First-principles data

- cubic Y₂O₃ in Ia3̄, cubic, Ptᵢ center: G0W0@r2SCAN + r2SCAN relaxation energies (remark: a lower state may be missing; spin-orbit coupling matters here, and is left out; less sure for a partly filled d or f shell; the host's gap may be too narrow; not converged with the cell's size; not checked against measurements) transition level (2+/0) above Ev 2.49 eV, transition level (0/2−) above Ev 4.15 eV
- 3C-SiC in F4̄3m, cubic, Ag(C) center: DD-RSH-CAM + a hydrogenic model with r2SCAN's band mass (remark: less sure for a partly filled d or f shell) donor level (+/0) above Ev 2.40 eV, donor level (+/0) below Ec 0.04 eV
- monoclinic ZrO₂, S(O) center, minimum-energy configuration at every charge state: DFT (r2SCAN) (remark: not checked against measurements) transition level (2+/0) above Ev 1.35 eV, pressure dependence of the (+2/0) level above EV, d(ET − EV)/dP -14 meV/GPa, ∂(E_CBM − ε(+2/0))/∂P 15 meV/GPa
- interstitial oxygen in amorphous indium gallium zinc oxide (In:Ga:Zn = 1:1:2), peroxide site, bond lengths at q = 0: O(1)–Zn 2.01 Å, O(1)–In 2.17 Å, O(2)–Zn 1.97 Å, O(2)–In 2.29 Å: DFT (r2SCAN) (remark: a learned potential made the glass; not checked against measurements, and a related check on crystals missed; one site in one model; includes a lasting rearrangement of the glass) transition level (0/2−) above Ev 0.57 eV
- Ni adsorbed on free-standing monolayer 1T-HfSe₂: hybrid DFT (HSE06) (remark: depends on the cell's size; the same atoms are lower as another defect; such values missed their lab check) double donor level (2+/+) above Ev -0.39 eV, double donor level (2+/+) below Ec 1.76 eV, (+2/+1) transition level referenced to vacuum -6.53 eV
- hexagonal La₂O₃ in P3̄m1, trigonal, Zr(La) center, minimum-energy configuration at every charge state: DD-r2SCAN (remark: not checked against measurements) transition level (+/−) above Ev 5.34 eV, pressure dependence of the (+1/-1) level above EV, d(ET − EV)/dP 22 meV/GPa, ∂(E_CBM − ε(+1/-1))/∂P -19 meV/GPa
- diamond cubic Si, B(Si)–Niᵢ, total spin moment of 1 μB in the 0 charge state and 0 μB in the -1 charge state: HISS (remark: this method missed its lab check) acceptor level (0/−) above Ev 0.93 eV, acceptor level (0/−) below Ec 0.49 eV
- Ni atom inserted into amorphous Si₃N₄, average of the lowest-energy sites of the cells: HSE06 on r2SCAN geometries (remark: not checked against measurements; a learned potential made the glass; the guest binds to a flaw of the glass in some cells; charge or spin leaves the guest in some cells) acceptor level (0/−) above Ev 2.83 eV
- Si₂CN₄ in Aea2, orthorhombic, In(Si) center: G0W0@r2SCAN + r2SCAN relaxation energies (remark: an unsure finite-size correction; the carriers may be the host's own; a charge may not be stable; the host's gap may be too narrow; not converged with the cell's size; not checked against measurements) transition level (−/3−) above Ev 5.96 eV
- cubic InP in F4̄3m, cubic, V(P) center, total spin moment of 0 μB in the +3 charge state and 1 μB in the +2 charge state: hybrid DFT (HSE06) (remark: one charge is never the lowest (negative U)) triple donor level (3+/2+) above Ev 0.46 eV, triple donor level (3+/2+) below Ec 0.89 eV
- ordered Hf₀.₅Zr₀.₅O₂ in Pc, monoclinic, Al(Hf)–Hᵢ, ordered alloy, lowest-energy configuration for each charge state: hybrid DFT (HSE06) (remark: not checked against measurements) transition level (0/2−) above Ev 4.41 eV, pressure dependence of the (0/-2) level above EV, d(ET − EV)/dP 7 meV/GPa, ∂(E_CBM − ε(0/-2))/∂P 4 meV/GPa
- La atom inserted into amorphous Si₃N₄, average of the lowest-energy sites of the cells: HSE06 on r2SCAN geometries (remark: not checked against measurements; a learned potential made the glass; the guest binds to a flaw of the glass in some cells; a charge between them is left out, as it didn't stay on the guest) transition level (3+/+) above Ev 1.55 eV
- zinc-blende ZnSe in F-43m, interstitial As: DD-RSH-CAM (remark: a lower state may be missing; the guest may have taken a host atom's site; this method missed its lab check) transition level (3+/+) above Ev 0.65 eV, transition level (3+/+) below Ec 2.43 eV
- B-Ta₂O₅, Agᵢ center: G0W0@r2SCAN + r2SCAN relaxation energies (remark: a lower state may be missing; less sure for a partly filled d or f shell; the host's gap is unsure; not converged with the cell's size; not checked against measurements) double donor level (2+/+) above Ev 1.10 eV
- N on O's site in amorphous In-Ga oxide (In:Ga = 1:1), mean over 7 sites with 1 In + 2 Ga around the replaced O: hybrid DFT (HSE06) (remark: a learned potential made the glass; not checked against measurements, and a related check on crystals missed) transition level (+/−) above Ev 2.00 eV
- free-standing 2H-MoTe₂ monolayer with an adsorbed Co atom: r2SCAN+rVV10 (remark: the same atoms are lower as another defect; such values missed their lab check) donor level (+/0) above Ev 0.53 eV, donor level (+/0) below Ec 0.65 eV, (+1/0) transition level referenced to vacuum -4.55 eV, acceptor level (0/−) above Ev 1.28 eV, acceptor level (0/−) below Ec -0.11 eV, (0/-1) transition level referenced to vacuum -3.80 eV
- O-site N dopant in amorphous InGaZnO (In/Ga/Zn = 1/3/2), on a threefold-coordinated O site with Ga neighbors at 1.85, 1.87 and 1.89 Å in the pristine host: DFT (r2SCAN) (remark: a learned potential made the glass; not checked against measurements, and a related check on crystals missed; one site in one model) transition level (+/−) above Ev 0.41 eV
- ferroelectric LiNbO₃ in R3c, rhombohedral, La(Li) center: G0W0@r2SCAN + r2SCAN relaxation energies (remark: less sure for a partly filled d or f shell; the carriers may be the host's own; a charge may not be stable; the host's gap is unsure; not converged with the cell's size; not checked against measurements) triple donor level (3+/2+) above Ev 0.44 eV
- zircon-type HfSiO₄, V(Hf) center, total spin moment of 1 μB in the -3 charge state and 0 μB in the -4 charge state: HISS (remark: one charge is never the lowest (negative U); this method missed its lab check) transition level (3−/4−) above Ev 2.61 eV, transition level (3−/4−) below Ec 5.59 eV
- O-site N dopant in amorphous InGaZnO (In/Ga/Zn = 1/1/4), where the host O had bonds of 1.83 Å to Ga, 1.98 Å to Zn and 2.05 Å to In: DFT (r2SCAN) (remark: a learned potential made the glass; not checked against measurements, and a related check on crystals missed; one site in one model) transition level (+/−) above Ev 0.80 eV
- YAl₃N₄ in Cm, monoclinic, La(Y) center, alloy with an ordered atomic arrangement: r2SCAN with HSE06 band edges + a polaron self-interaction correction (remark: less sure for a partly filled d or f shell; the host's gap may be too narrow) donor level (+/0) above Ev 0.63 eV, donor level (+/0) below Ec 3.08 eV
- wurtzite InN in P63mc, interstitial Ru: DD-RSH-CAM (remark: an unsure finite-size correction; a lower state may be missing; less sure for a partly filled d or f shell; a charge may not be stable; this method missed its lab check) transition level (4+/3+) above Ev 0.12 eV, transition level (4+/3+) below Ec 0.56 eV
- CuAu-I ordered In₀.₅Ga₀.₅As, V(In)–Hᵢ, ordered alloy, lowest-energy configuration for each charge state: DD-r2SCAN (remark: not checked against measurements) double acceptor level (−/2−) above Ev 0.45 eV, pressure dependence of the (-1/-2) level above EV, d(ET − EV)/dP 4 meV/GPa, ∂(E_CBM − ε(-1/-2))/∂P 96 meV/GPa
- diamond-cubic Ge in Fd-3m, interstitial Cl: HSE06 + a hydrogenic model with r2SCAN's band mass (remark: an unsure finite-size correction; a lower state may be missing; spin-orbit coupling matters here, and is left out; too shallow, from the light mass at Γ; this method missed its lab check) donor level (+/0) above Ev 0.76 eV, donor level (+/0) below Ec 0.00 eV
- c-In₂O₃, Pᵢ center: hybrid DFT (HSE06) (remark: a lower state may be missing; may be too deep; an unsure finite-size correction; a charge may not be stable; the host's gap may be too narrow; a less sure level; this method missed its lab check) transition level (5+/4+) above Ev 1.96 eV, transition level (5+/4+) below Ec 0.64 eV
- monoclinic ordered In0.125Al0.875N in Cm, erbium substituting for indium, alloy with an ordered atomic arrangement: DD-RSH-CAM (remark: 4f levels left out) donor level (+/0) above Ev 0.81 eV, donor level (+/0) below Ec 4.42 eV
- ZrSiO4 in I41/amd, Ir on Zr's site: r2SCAN with HSE06 band edges (remark: spin-orbit coupling matters here, and is left out; less sure for a partly filled d or f shell; the host's gap may be too narrow) transition level (−/3−) above Ev 4.99 eV, transition level (−/3−) below Ec 1.46 eV
- H_int inside the layer in free-standing InSe monolayer: r2SCAN+rVV10 + spin-orbit coupling (remark: one charge is never the lowest in HSE06 (negative U); such values missed their lab check) donor level (+/0) above Ev 1.45 eV, donor level (+/0) below Ec 0.60 eV, (+1/0) transition level referenced to vacuum -4.79 eV, acceptor level (0/−) above Ev 1.14 eV, acceptor level (0/−) below Ec 0.90 eV, (0/-1) transition level referenced to vacuum -5.10 eV
- Mn on W's site beside a vacancy of Se in free-standing monolayer 2H-WSe2: r2SCAN+rVV10 (remark: such values missed their lab check) double acceptor level (−/2−) above Ev 2.19 eV, double acceptor level (−/2−) below Ec -0.49 eV, (-1/-2) transition level referenced to vacuum -3.15 eV
- Ge_S defect in a free-standing 1T-HfS₂ monolayer: hybrid DFT (HSE06) (remark: such values missed their lab check) acceptor level (0/−) above Ev 1.86 eV, acceptor level (0/−) below Ec 0.32 eV, (0/-1) transition level referenced to vacuum -5.19 eV, double acceptor level (−/2−) above Ev 2.20 eV, double acceptor level (−/2−) below Ec -0.02 eV, (-1/-2) transition level referenced to vacuum -4.86 eV
- Y adsorbed on free-standing monolayer 1T-SnS₂: dielectric-dependent range-separated hybrid r2SCAN (remark: such values missed their lab check) double donor level (2+/+) above Ev 0.76 eV, double donor level (2+/+) below Ec 2.83 eV, (+2/+1) transition level referenced to vacuum -7.27 eV
- Te-I, Bᵢ center: r2SCAN+rVV10 with HSE06 band edges (remark: an unsure finite-size correction; a lower state may be missing; spin-orbit coupling matters here, and is left out; a charge may not be stable; this method missed its lab check) donor level (+/0) above Ev 0.34 eV, donor level (+/0) below Ec 0.27 eV, acceptor level (0/−) above Ev 0.47 eV, acceptor level (0/−) below Ec 0.14 eV